Calculated properties

With HSE06-D3(BJ)//r²SCAN+rVV10 with a ωB97M-V cluster correction, we obtain for the reaction O-SiH3* + NH2 → O-SiH2* + NH3 (hydrogen abstraction by a radical; following O-H* + SiH3(NiPr2) → O-SiH3* + HNiPr2; the grafted Si is bonded to one O of the surface) on α-cristobalite SiO2(101) with 4.9 single silanols per nm² (1.63 nm² cell) (remark: not checked against measurements; no other adsorption site was searched) an adsorption energy E_ads of the reactant (negative = exothermic) of -0.47 eV.
Calculations on tetrakis(dimethylamido)hafnium adsorbed on a full inhibitor layer of butanethiol (bound by BuSH + OH* → C4H9S* + H2O; 3.1 per nm²), less one molecule per cell, on OH-terminated amorphous Ta2O5 (4.7 OH nm⁻²) (1.27 nm² supercell) with transition-state theory on HSE06-D3(BJ)//r²SCAN+rVV10 (remark: not checked against measurements; one patch of a glass that a learned potential made; the slab has a lower form; with estimated vibrations) yield an activation energy of non-dissociative desorption at 250 °C (Arrhenius) of 1.37 eV, a base-10 logarithm of the rate constant for desorption of the intact molecule in s⁻¹ at 150 °C of 7.5, a base-10 logarithm of the rate constant for desorption of the intact molecule in s⁻¹ at 250 °C of 10.6 and a base-10 logarithm of the rate constant for desorption of the intact molecule in s⁻¹ at 350 °C of 12.7.
Calculations on a B substitutional on Zn in ZnSe (zinc selenide) (q = +1, no scattering by free electrons or holes) with PBEsol (partly with r²SCAN force constants) + T-matrix and Boltzmann transport (remark: the same calculation in r2SCAN missed its lab check on dopants that give free carriers; the defect's scattering is probably a little low) yield a critical defect concentration for a 10% drop in κ_L at 300 K of 4.2e+19 cm^-3 and a critical defect concentration for a 50% drop in κ_L at 300 K of 7.3e+20 cm^-3.
Calculations on a substitutional iron atom (Fe_Si) in diamond cubic Si [Fd-3m, No. 227] (charge -1, spin 5/2, about Td symmetry, nucleus: Si with 4 Si at 2.34 to 2.36 Å, 3.86 Å from the atom with the most spin, mean of 12 alike) with hybrid DFT (HSE06) (remark: the isotropic part lacks core polarization) yield a weakest principal silicon-29 hyperfine coupling of -2.93 MHz, a ²⁹Si hyperfine parameter A_2 (principal values ordered by magnitude) of -2.98 MHz and a silicon-29 hyperfine interaction along the principal axis of strongest coupling of -4.97 MHz.
With DD-PBE0 on r²SCAN+rVV10 geometries, we obtain for the 8-formula-unit perovskite SrTiO3 cell containing 1 Y and 1 Ta in place of Ti atoms (lowest-energy configuration found, zero stress, space group P1) (remark: not checked against measurements) a calculated bandgap of 3.8 eV.
With LAK + Landauer transport, we obtain for interstitial-O-containing asymmetric Σ27 GB in bcc Mo, planes (1 -4 1)/(-11 -4 5), misorientation angle 35.4° (MLIP stability rank 64/87 (rank 1 most stable), solute coverage 0.79 atoms/nm²) (remark: the same calculation in r2SCAN missed its lab check on pure metals' clean boundaries; the solute changed the boundary's structure) a solute-induced increase in specific grain boundary resistance of 0.154 fΩ m², a RA product of 1.15 fΩ m², a mean probability of electron backscattering into the (1 -4 1) grain for incidence from that grain of 57.9 %, a mean probability of electron backscattering into the (-11 -4 5) grain for incidence from that grain of 57.1 % and a Landauer–Büttiker conductance per unit area of 0.4998 ×10¹⁵ S/m².
With hybrid DFT (HSE06), we obtain for a Hf atom (bonded to 8 O at 2.05 to 2.49 Å; 5.9 Å into the amorphous HfO2 from the interface) in a stack of amorphous InGaZn4O7 with an amorphous HfO2 overlayer (remark: one small model of the interface) an IAO-derived net atomic charge q(Hf) in the ground state of 1.53 e.
With r²SCAN-D4//ωB97X-D3(BJ), we obtain for gaseous MoCp(CO)(NO) (name: carbonyl(cyclopentadienyl)(nitrosyl)molybdenum) a singlet–triplet splitting ΔE_ST (triplet minus singlet, no ZPE) of 0.22 eV.
Calculations on a freestanding (110)-oriented tetragonal Hf0.5Zr0.5O2 (P42/nmc) thin film with a thickness of 6 cation layers (indices in the a, b, c = 3.6, 3.6, 5.2 Å setting, Hf/Zr alternating plane by plane, after adsorption of 1 HF per side per 26 Å² cell) with LDA on r²SCAN+rVV10 geometries (remark: not checked against measurements; it may have no barrier to the lower form; only metastable) yield an E_surf (mean of both faces, relative to the crystal and free HF at 0 K) of 0.5 J/m^2, an excess energy over the bulk monoclinic (P21/c) polymorph and free HF molecules at 0 K of 227.4 meV per cation and an adsorption energy per HF relative to the bare film (negative if favorable) of -2.726 eV.
With r²SCAN+rVV10, we obtain for a top Al atom (originally bonded to 4 F and 2 O) carrying 2 HCOO (the surface has 2 F fewer) on amorphous AlOF (a-AlOF) (on a reconstructed surface, cell area 1.39 nm²) (remark: a state may be metastable; one site of one small amorphous model) an Al Bader charge of 2.62 e, a total Bader charge on the ligands of -1.73 e, a displacement of the Al atom away from the surface of 0.02 Å, a shortest bond length between the Al atom and the surface of 1.81 Å and a number of surface bonds retained by the Al atom of 4.
Calculations on bond cleavage in gaseous SiH3Cl⁻ yielding SiH3⁻ and a neutral Cl atom with ωB97M-V//ωB97X-D3(BJ) (remark: not checked against measurements; the ion is at best metastable) yield an energy of dissociation at 0 K of 2.91 eV.
With DFT (r2SCAN), we obtain for V_O in amorphous In-Ga-O (In:Ga = 1:5 at. ratio) (number of atoms: 180, sample index: 7, Fermi level: CBM, reference: ½O2) (remark: a learned potential made the glass; not checked against measurements) an E_form,min + E_mig (long-range), charge +2 of 4.00 eV.
Calculations on a Ga atom (bonded to 4 O; 2.32 Å from the defect) at an O vacancy holding two H (charge +2; as one H on metal and a hydroxyl; the missing O was bonded to 3 In and 1 Ga; nearest metals In at 2.1 Å, In at 2.2 Å, Ga at 2.3 Å, In at 2.4 Å and Ga at 3.4 Å) in am-InGaZnO4 with DFT (r2SCAN) (remark: not checked against measurements; a learned potential made the glass; without the cell's charged background, about 0.2 eV higher per unit of positive charge; with the core hole its sign may differ) yield an initial-state Ga 1s binding energy relative to the average for gallium in the defect-free film of 0.44 eV and an initial-state chemical shift of the Ga 1s XPS binding energy from the same atom's defect-free value of 0.12 eV.
With HISS, we obtain for a vacancy–fluorine defect pair (v_Ga–F_N) in alpha-GaN (net magnetization 1 μB (q = 0), 0 μB (q = -1)) a ΔQ in the one-dimensional configuration coordinate diagram (0/-1) of 1.76 amu^½ Å and a max. atomic displacement, 0/-1 of 0.11 Å.
With hybrid DFT (HSE06), we obtain for C on Al's site in wurtzite AlN [P63mc] (charge 0, spin 1/2, about Cs symmetry, nucleus: Al with 4 N at 1.87 to 1.94 Å, 2.62 Å from the atom with the most spin, mean of 2 alike) (remark: the isotropic part lacks core polarization) a smallest-magnitude principal component of A(²⁷Al) of 35.8 MHz, a principal ²⁷Al hyperfine coupling of second-largest magnitude of 36.7 MHz and a largest-magnitude principal value of the ²⁷Al hyperfine tensor of 43.1 MHz.
With DFT (PBEsol), we obtain for a single W adatom on Ag(111) (remark: the same calculation in r2SCAN+rVV10 missed its lab check on metal adatoms) a ΔE_ads from the free atom (negative = exothermic) of -2.745 eV.
With DFT (r2SCAN), we obtain for an O atom (bonded to 3 Ga; to 2 Ga and 1 Zn without the defect; 3.40 Å from the defect) at an O vacancy holding one H (charge -1; as H on metal; the missing O was bonded to 2 Ga and 1 Zn; nearest metals Ga at 1.3 Å, Ga at 2.0 Å, Zn at 2.1 Å, Ga at 3.1 Å and Ga at 3.3 Å) in amorphous gallium zinc oxide with an atomic Ga:Zn ratio of 2:1 (remark: such values missed their lab check; a learned potential made the glass; metals trap two of the electrons, and in HSE06 such forms are almost never as stable as charge +1; the sign means little, as η is near 1) a C_Q (e²qQ/h) of ¹⁷O of 4.18 MHz and an asymmetry parameter of the nuclear quadrupole interaction of 0.94.
Calculations on the interstitially H-doped (011) twin boundary in MnP-type NiSi (segregant areal density 1.51 nm^-2) with r²SCAN + Landauer transport (remark: this method missed its lab check on pure metals' clean boundaries; may not be converged) yield a solute-induced increase in specific grain boundary resistance of -0.010 fΩ m², a RA product of 1.83 fΩ m², a mean electron reflectivity of 50.8 % and a Landauer–Büttiker conductance per unit area of 0.2773 ×10¹⁵ S/m².
With DFT (PBEsol), we obtain for randomly placed Si atoms on Co sites in CoSi [P213] (12.0 per 100 lattice sites, or 24% of the Co sites) (remark: the lattice partly rebuilt itself on relaxing; a cell changed shape, which a film might not allow; not fully relaxed) a g(E_F), electronic density of states per atom at the Fermi level of 0.41 states/(eV atom).
With r²SCAN+rVV10, we obtain for Cr-doped tetragonal (P42/nmc) HfO2 with Cr on 18.8% of cation sites and compensating vacancies on 4.69% of O sites (relaxed lattice parameters and positions (zero stress), one Hf26Cr6O61 SQS, no configurational averaging) (remark: not checked against measurements; the tetragonal cell is distorted, and is tetragonal only on average) a shortest cell edge in the pseudocubic setting of 5.017 Å, an intermediate pseudocubic lattice constant of 5.023 Å and a longest edge of the pseudocubic cell of 5.086 Å.
Calculations on the reaction O-H* + O-Ti(NMe2)3* → (O)2Ti(NMe2)2* + HNMe2 (later ligand exchange; following O-H* + Ti(NMe2)4 → O-Ti(NMe2)3* + HNMe2; the grafted Ti is bonded to one O of the surface) on anatase TiO2(001) with a terminal hydroxyl coverage of 4.7 OH/nm² (1.28 nm² surface cell) with HSE06-D3(BJ)//r²SCAN+rVV10 (remark: not checked against measurements; may be largely strain) yield a reaction energy to the separated products of -0.11 eV, a ΔE(ads. products), pre-desorption reaction energy of -0.32 eV and an energy of desorption of the gaseous product of 0.22 eV.
With r²SCAN+rVV10, we obtain for a free-standing HfO2 slab (parent phase: polar orthorhombic Pca21, orientation: (101), cation layers: 8) ([001] polar axis, added O coverage of 3 per 36 Å² on each face, bound as peroxide) (remark: not checked against measurements; it may have no barrier to the lower form; only metastable) a relaxation of the metal-layer spacing d_1,2 compared with the bulk crystal (first layer on the positive side of the polarization) of 4.3 %, a relaxation of the metal-layer spacing d_2,3 compared with the bulk crystal (first layer on the positive side of the polarization) of -0.6 %, a relaxation of the metal-layer spacing d_3,4 compared with the bulk crystal (first layer on the positive side of the polarization) of 0.8 %, a relaxation of the metal-layer spacing d_4,5 compared with the bulk crystal (first layer on the positive side of the polarization) of 0.6 %, a relaxation of the metal-layer spacing d_5,6 compared with the bulk crystal (first layer on the positive side of the polarization) of 4.4 % and a relaxation of the metal-layer spacing d_6,7 compared with the bulk crystal (first layer on the positive side of the polarization) of 1.2 %.
Calculations on dissociation of adsorbed Al(CH3)Cl2 into Al(CH3)Cl* and Cl* on Al-terminated Al3Ti(110) with harmonic transition-state theory on optB88-vdW//rev-vdW-DF2 (remark: the same calculation in rev-vdW-DF2 missed its lab check on barriers) yield a log10 k_f(200 °C) in s⁻¹ of 10.3, a log10 k_f(300 °C) in s⁻¹ of 10.7, a log10 k_f(400 °C) in s⁻¹ of 11.1, a common logarithm of the rate constant of the back reaction in s⁻¹ per site, at 300 °C and unit coverages of 12.4 and a base-10 logarithm of the reactive sticking coefficient at 300 °C of 0.0.
Calculations on antipolar orthorhombic (Pbca) ZrO2 with Te on 6.25% of the cation sites (stress-free, one quasi-random Zr30Te2O64 cell) with r²SCAN+rVV10 yield an average effective coordination number of Te of 4.4, a mean bond length around Te of 2.066 Å, an average effective coordination number of Zr of 6.9, a mean bond length around Zr of 2.152 Å, an average effective coordination number of O of 3.4 and a mean bond length around O of 2.147 Å.